According to HSE06, FeIn2Li3O6 in Fddd has a calculated band gap of 3.77 eV.

At the HSE06 level, Gd4Te7 in P-42m shows a calculated band gap of 0.00 eV.

According to HSE06, Ag4HfTe4 in Pbam has a calculated band gap of 0.40 eV.

According to HSE06, ZnTiN2 in Pna21 has a calculated band gap of 3.54 eV.

At the r2SCAN level, tetragonal AlH4Na shows a calculated band gap of 5.20 eV.

According to r2SCAN+rVV10, HgMg2SeTe2 in Cmc2_1 has a calculated band gap of 1.76 eV.

According to DD-RSH-CAM with spin-orbit coupling, Li2Se4SnSr in I-42m has a calculated band gap of 3.25 eV.

At the HSE06 level, Ho3O6Sc in R-3 (remark: 4f levels left out) shows a calculated band gap of 6.14 eV.

According to r2SCAN, Cr4SiSe8 in F-43m has a calculated band gap of 0.52 eV.

According to DD-RSH-CAM with spin-orbit coupling, Zn5TeSe4 in I-4 has a calculated band gap of 2.78 eV.

According to HSE06, K6MgTe4 in P6_3mc has a calculated band gap of 2.73 eV.

According to HSE06, CdGeN2 in Pna21 has a calculated band gap of 2.31 eV.